Calculated properties

* LaBO3 in R3m: HSE06 computed band gap Eg 5.72 eV